* Cu2CrNb2S6 [P-3m1]: r2SCAN+rVV10 energy of formation -0.93 eV per atom
* Ac2CuFeO6 [I4/m]: r2SCAN+U energy of formation -2.58 eV per atom